revTPSS predicts that In4BiSb3 [P-43m] (remark: doubtful: it includes the strain energy of another functional's geometry) has an alloy formation enthalpy from the F-43m parent compounds InSb and InBi of 4.036 meV atom⁻¹.